{"compound": "bare MgO (100) substrate", "system": "C atom (in C4F5; bonded to 2 F and C) of reacted hexafluorobutadiene (split into C4F5 (on Mg and O) and F (on Mg)), adsorption density 0.71 nm⁻²", "method": "PBEsol ΔSCF on r²SCAN+rVV10 geometries", "remark": "not checked against measurements; other products may be lower; less sure, as electrons probably drifted into a level that the hole pulls down", "C 1s binding energy minus that of C bonded to 2 F and C in gaseous C₄F₆ [eV]": -1.71}
{"compound": "hafnium zirconate", "space_group": "Pc", "system": "rhodium-for-hafnium substitution (Rh_Hf), polar orthorhombic phase, Hf and Zr in alternate (001) planes, charge +1, spin 1, about C1 symmetry, nucleus: Zr with 7 O at 2.03 to 2.33 Å, 3.4 Å from the atom with the most spin", "method": "PBEsol on HSE06 geometries", "remark": "hardly checked against measurements for such a metal; the isotropic part lacks core polarization", "anisotropic component (A∥ − A_iso)/2 of the ⁹¹Zr hyperfine tensor [MHz]": -0.83}
{"compound": "an O vacancy near the interface of amorphous HfO2 on amorphous Al2O3", "system": "5.5 Å into the amorphous HfO2 from interface 1, at a site bonded to 3 Hf", "method": "HISS", "remark": "one site in one model; a metastable level in HSE06; not converged with the cell's size; a lower structure may be missing; the same calculation in HSE06 missed its lab check", "E_t − E_v (+2/+1), a-HfO₂ [eV]": 5.26}
{"compound": "amorphous Si₃N₄ terminated with 4.3 F and 4.3 NH per nm²", "system": "C atom (bonded to 3 H and N; one of 2 alike) of intact adsorbed HNMe2, adsorption density 0.86 nm⁻²", "method": "r²SCAN ΔSCF on r²SCAN+rVV10 geometries", "remark": "its lab check passed, but had no case like this; one small patch, and a learned potential made the glass; the surface is metastable, as it has a lower form", "E_B(C 1s) (adsorbate-free surface E_vac = 0, calibrated to one experimental line) [eV]": 291.52}
{"compound": "rutile tin(IV) oxide", "system": "complex formed by a zinc-for-tin substitution and a niobium-for-tin substitution (Zn_Sn–Nb_Sn), charge 0, spin 1/2, about Cs symmetry, nucleus: Sn with 6 O at 2.05 to 2.07 Å, 4.8 Å from the atom with the most spin, mean of 2 alike", "method": "HSE", "remark": "the isotropic part lacks core polarization", "tin-119 hyperfine tensor eigenvalue with the smallest absolute value [MHz]": 10.7, "¹¹⁹Sn HFC tensor principal value (second largest in magnitude) [MHz]": 13.1, "A(¹¹⁹Sn) principal value (largest in magnitude) [MHz]": 13.2}
{"compound": "carbon substituting for oxygen together with added fluorine near the amorphous HfO₂/amorphous In₂O₃ interface", "system": "at a depth of 6.4 Å in amorphous In₂O₃ from interface 1", "method": "HSE", "remark": "one site in one model; one charge is only metastable; includes a wider rearrangement of the stack; an unsure charge correction; its depth differs with its charge; this method missed its lab check", "E_t − E_v (+5/+3), a-In₂O₃ [eV]": 4.15}
{"compound": "Zr-substituted α-Ga₂O₃ (R-3c) ([Zr] = 2.6×10²¹ cm⁻³, 6.25% of Ga sites)", "system": "without spin-orbit coupling, periodic arrangement of neutral dopant atoms, undoped bulk r2SCAN cell dimensions", "method": "TASK on r²SCAN geometries", "remark": "not checked against measurements; dopant states pin the Fermi level, so the carrier count is an estimate", "average energy of the second-lowest Zr d state in the conduction band above the valence-band edge [eV]": 6.53, "lower band edge of the next-to-lowest Zr d level inside the conduction band, above E_V [eV]": 6.40, "E_top of the second-lowest Zr d conduction-band level − E_VBM [eV]": 6.75, "occupancy of the second-lowest-energy Zr d-like state in the CB [%]": 0.0, "share on Zr of the second-lowest Zr d level in the conduction band [%]": 74}
{"compound": "substitutional Sb at the Ge dangling-bond position (2 Ge + 1 O back bonds) near GeO₂/Ge(001)", "system": "d_int = 0.8 Å (in Ge, from interface #1)", "method": "HSE", "remark": "one site in one model; this method missed its lab check", "isotropic hyperfine coupling constant A_iso of the 121Sb nucleus with the most spin density, charge state +1 [MHz]": -211.5}
{"compound": "clean m-HfO₂(1̄11)", "system": "Zr atom (in C9H17N2Zr; bonded to 2 N and 5 C, and to 2 O of the surface) of the adsorbed product of the step ZrCp(NMe2)3 → Zr(C5H5)(NMe2)2* + NMe2*, adsorption density 0.76 nm⁻²", "method": "r²SCAN+rVV10", "remark": "the product may have lower forms", "min. Zr-N bond distance [Å]": 2.19, "longest Zr-N bond distance [Å]": 2.31, "min. Zr-C bond distance [Å]": 2.55, "longest Zr-C bond distance [Å]": 2.56, "shortest Zr(adsorbate)–O(surface) bond length [Å]": 1.97, "maximum bond length r_max(Zr–O_surf) [Å]": 2.29}
{"compound": "alpha-Al2O3", "space_group": "R-3c", "system": "C on Al's site next to a vacancy of O, net spin 0 μB at charge +1 and 1 μB at charge 0, in a metastable form at charge +1", "method": "HSE", "remark": "it has rearranged away from the named sites; one charge is never the lowest (negative U); such energies were too low in their lab check", "vertical transition energy for radiative electron capture, initial charge state +1 [eV]": 2.36, "vertical optical ionization energy, electron to the conduction band, initial charge state 0 [eV]": 5.90, "vertical emission energy for recombination of a valence band hole with the defect in charge state 0 [eV]": 2.22, "Franck-Condon photoionization energy for hole release from charge +1 [eV]": 5.75}
{"compound": "bare (0001)-oriented Ru", "system": "band of the rock of CH2 bonded to C and Zn (one mode per cell) at the reacting site before the step ZnEt* → Zn* + Et* (earlier: ZnEt2 dissociates at its bond to Et), A_cell = 1.0 nm²", "method": "GGA-PBEsol", "remark": "not checked against measurements", "I_IR per cell (E ⊥ surface) [km/mol]": 0.0}
{"compound": "Si-N bond breaking by H2O (aqueous, Si3N4 cluster model Si(NH₂)₂(OH)-NHSiH₃)", "system": "1 additional explicit water molecule(s), neat water, associative pathway", "method": "r²SCAN-D4/SMD//B3LYP-D4", "remark": "this method missed its lab check; the change with temperature is unreliable; ωB97M-V's Si-N barriers are far below those from measured etch rates", "log10 of the Eyring rate constant per bond (s⁻¹) in pure water at 80 °C": 3.1, "log10 of the Eyring rate constant per bond (s⁻¹) in pure water at 160 °C": 3.4}
{"compound": "a single Mo adatom on two layers of pseudomorphic Co on Rh(111)", "method": "GGA-PBEsol", "remark": "the same calculation in r2SCAN+rVV10 missed its lab check on metal adatoms; it's partly embedded in the top layer; functionals disagree on its spin; the added element's arrangement is assumed", "E_ads (vs. isolated atom, negative = bound) [eV]": -5.780}
{"compound": "WF₆ adsorbed on Si-terminated tetragonal WSi₂(112) precovered with 4.8 CH₃ per nm²", "system": "lateral cell area: 1.24 nm²", "method": "optB88-vdW//rev-vdW-DF2", "remark": "the same calculation in rev-vdW-DF2 missed its lab check on clean surfaces; it binds differently on the clean surface", "ΔE_ads relative to the clean surface (positive = weaker adsorption) [eV]": 0.48}
{"compound": "amorphous indium zinc oxide with an atomic In:Zn ratio of 2:1", "system": "In atom (bonded to 6 O; 3.94 Å from the defect) at an O vacancy holding one H (charge +1; as H on metal; the missing O was bonded to 3 In and 1 Zn; nearest metals In at 2.1 Å, In at 2.2 Å, In at 2.5 Å, Zn at 2.7 Å and In at 3.6 Å)", "method": "HSE06 on r²SCAN geometries", "remark": "such values missed their lab check, which had only other elements; a learned potential made the glass; includes a lasting rearrangement of the glass", "C_Q(¹¹⁵In) [MHz]": 190}
{"compound": "substrate-free film of 7 cation layers cut parallel to (0001) from a wurtzite-type AlN crystal (P63mc)", "system": "2×2 lateral cell, 3 adsorbed OH⁻ on the positive polar face and 3 H⁺ on the negative one, 1 Sc on Al sites per 33 Å² in the central layers of the film", "method": "one-shot HSE06 on r²SCAN+rVV10 orbitals and geometries", "remark": "not checked against measurements", "solution energy (taking up rock-salt ScN and giving off wurtzite AlN) [eV per Sc]": 1.425}
{"compound": "Re atom inserted into amorphous Zr₄₁Si₁₁N₄₈", "system": "relaxed from the largest voids, site-averaged", "method": "RPBE on r²SCAN geometries", "remark": "the same calculation in r2SCAN missed its lab check; a learned potential made the glass; some hops don't start from their lowest state; single hops understate the barrier to diffusion", "smallest single-jump activation barrier [eV]": 1.26, "saddle-point solution energy of the lowest-barrier hop vs. bulk Re [eV]": 3.07}
{"compound": "adlayer of MeCp on Si-terminated HfSi(210) (axes b < c < a)", "system": "lateral cell area: 2.14 nm²", "method": "rev-vdW-DF2", "work function at a coverage of 0.5 per nm² [eV]": 4.19, "average net Bader charge on each adsorbate at 0.5 nm^-2 [e]": -0.52, "work function at a coverage of 0.9 per nm² [eV]": 4.03, "average net Bader charge on each adsorbate at 0.9 nm^-2 [e]": -0.53, "work function at a coverage of 1.4 per nm² [eV]": 3.93, "average net Bader charge on each adsorbate at 1.4 nm^-2 [e]": -0.55}
{"compound": "the gas-phase dissociative ionization e⁻ + HfH(NMe2)2 → HfH(NMe2) + NMe2⁺ (rearranged) + 2 e⁻", "method": "PBE0-D3(BJ)//ωB97X-D3(BJ)", "remark": "not checked against measurements; the spin-orbit correction may lower a closed shell slightly too much", "thermodynamic threshold (T = 0 K) [eV]": 9.89}
{"compound": "wurtzite gallium mononitride", "system": "complex formed by a silicon-for-gallium substitution and a cadmium-for-gallium substitution (Si_Ga–Cd_Ga), charge +1, spin 1/2, about C1 symmetry, nucleus: Si with 4 N at 1.74 to 1.80 Å, part of the defect, 3.92 Å from the atom with the most spin", "method": "r²SCAN on HSE06 geometries", "local spin population from Voronoi analysis [electrons]": 0.000}
{"compound": "the reaction Ni(cyclo[CCHCHCHCH])(NO)* → Ni(NO)* + cyclo[CCHCHCHCH]* on Al-terminated NiAl(100)", "method": "harmonic transition-state theory on optB88-vdW//rev-vdW-DF2", "remark": "the same calculation in rev-vdW-DF2 missed its lab check on barriers; a lower path, on which other bonds change too, may exist", "log10 of the reverse rate constant in s⁻¹ at 300 °C, per site at unit coverages": 7.6}
{"compound": "amorphous In-Ga-Zn oxide (In:Ga:Zn = 1:4:1)", "system": "O atom (bonded to 1 In, 1 Ga and 1 Zn at 1.81 to 2.05 Å), defect-free, quenched sample 7", "method": "r²SCAN with semicore states", "remark": "such values missed their lab check; a learned potential made the glass", "¹⁷O quadrupolar coupling constant C_Q [MHz]": 5.57}
{"compound": "AlN(101̄0) with NH₂ on every surface Al and H on every surface N, one per atom", "system": "reaction N-AlMe2* + NH2 → N-AlMe(NH2)* + Me (ligand's substitution by a radical; following N-H* + AlMe3 → N-AlMe2* + CH4; the grafted Al is bonded to one N and one NH2 of the surface), lateral cell area of 0.93 nm²", "method": "transition-state theory on rev-vdW-DF2//r²SCAN+rVV10", "remark": "not checked against measurements", "lg(k/s⁻¹), adsorbed state → TS, at 300 °C": 4.7, "lg(k/s⁻¹), adsorbed state → TS, at 400 °C": 5.8}
{"compound": "an extra Ar atom in amorphous WSi2", "system": "in one cell, at the highest saddle of the easiest endless path, with nearby atoms W 2.59, Si 2.61, Si 2.62, Si 2.65, Si 2.70, W 3.21, W 3.32 Å away, without zero-point energy", "method": "r²SCAN", "remark": "not checked against measurements; for H in metallic glasses such barriers are mostly above the measured ones; a learned potential made the glass", "activation energy for argon permeation per atom, relative to the gas [eV]": 8.52}
{"compound": "elementary step SiH₃N(CH₃)₂* → SiH₂N(CH₃)₂* + H* on CoSi(100) (Co/Si termination, Cl precoverage 8.5 nm⁻²)", "system": "lateral cell area: 1.17 nm²", "method": "r²SCAN+rVV10//rev-vdW-DF2", "remark": "the same calculation in rev-vdW-DF2 missed its lab check on clean surfaces' barriers; the surface itself rearranges; the energy of spin polarization is rev-vdW-DF2's; the layer rearranges into a higher form than its reference, and a lower one may exist; the slab's lower magnetic state isn't used", "forward activation barrier from the adsorbed reactant [eV]": 0.63}
{"compound": "otherwise H-covered Si(110)", "system": "band of the Si-Cl stretch of Cl bonded to Si (mixed with the motion of the slab's own bonds; one mode per cell) at the reacting site after the step SiCl4(g) → SiCl3* + Cl* (at two bonded surface atoms (bare Si and bare Si)), 1.3 nm² cell", "method": "GGA-PBEsol", "remark": "not checked against measurements; the product may have lower forms", "I_IR per cell (E ⊥ surface) [km/mol]": 0.0}
{"compound": "amorphous Ga-Zn oxide (Ga:Zn = 5:1)", "system": "O atom (bonded to 2 Ga and 2 Zn; to 2 Ga and 1 Zn without the defect; 2.83 Å from the defect) at an O vacancy holding one H (charge -1; as H on metal; the missing O was bonded to 3 Ga; nearest metals Ga at 1.8 Å, Ga at 1.8 Å, Ga at 2.5 Å, Ga at 3.4 Å and Ga at 3.7 Å)", "method": "r²SCAN", "remark": "such values missed their lab check; a learned potential made the glass; metals trap two of the electrons; the sign means little, as η is near 1", "¹⁷O quadrupolar coupling constant C_Q [MHz]": -3.03, "η (EFG)": 0.98}
{"compound": "PbS", "space_group": "Fm-3m", "system": "cleavage on the (111) plane, with a stepped cut in a cell of 8.45 × 8.45 Å at 60°", "method": "PBEsol on rescaled r²SCAN geometries", "remark": "not checked against measurements; may be of another magnetic state; may depend on the slab's thickness", "work of cleavage into two relaxed surfaces with the energetically most favourable structure found at the r2SCAN level [J/m2]": 0.886}
{"compound": "reaction Mo(CH2CHCH2)Cp(CO)2* → Mo(CH2CCH2)Cp(CO)2* + H* on Mo(321) precovered with 6.6 CO per nm²", "system": "lateral cell area: 1.67 nm²", "method": "RPBE//rev-vdW-DF2", "remark": "the barrier may be far too high, as the path may not begin at the reactant's lowest pose; any barrier to entering the layer is left out", "transition-state level on the energy profile, with the gas-phase reactant as zero [eV]": 0.30}
{"compound": "pseudomorphic Al0.25Ga0.75N on GaN(0001)", "system": "N atom (bonded to 3 Ga at 1.91 to 1.97 Å and 1 Al at 1.93 Å; 2.3 Å from the defect's centre; 1.6 Å into the Al0.25Ga0.75N from the interface at the N face (000-1) of GaN) at interstitial H (charge -1; 0.3 Å into the Al0.25Ga0.75N from the interface at the N face (000-1) of GaN) in a stack", "method": "HSE06 ΔSCF", "remark": "atoms' shifts narrowly missed their lab check; one small model of the interface; the alloy is an ordered stand-in", "change in the same atom's N 1s binding energy on introducing the defect [eV]": -0.80}
{"compound": "amorphous In-Ga-Zn oxide (In:Ga:Zn = 2:1:3)", "system": "O atom (bonded to 2 Ga and 2 Zn; 2.73 Å from the defect) at interstitial H (charge +1; as a hydroxyl; nearest metals Ga at 2.2 Å, Zn at 2.4 Å, Zn at 2.6 Å, Ga at 2.9 Å and In at 2.9 Å)", "method": "HSE06 on r²SCAN geometries", "remark": "such values missed their lab check; a learned potential made the glass", "¹⁷O quadrupolar coupling constant C_Q [MHz]": -3.00}
{"compound": "cubic indium aluminum phosphide (InAl₃P₄)", "space_group": "P4̄3m", "system": "platinum-for-indium substitution (Pt_In), alloy with an ordered atomic arrangement", "method": "G0W0 from r²SCAN + r²SCAN relaxation energies", "remark": "spin-orbit coupling matters here, and is left out; less sure for a partly filled d or f shell; a charge may not be stable; the host's gap may be too narrow; a doubtful quasiparticle; not converged with the cell's size; not checked against measurements", "transition level ε(+2/+1) measured from the VBM [eV]": 0.28}